We ran r2SCAN on Sc at the Σ5 (210)[001] symmetric tilt grain boundary in fcc Rh (one solute atom per 0.81 nm²) (remark: this method missed its lab check) and found that its min E_seg vs. substitutional solute in bulk Rh (E_seg < 0: segregation favored) is -0.55 eV.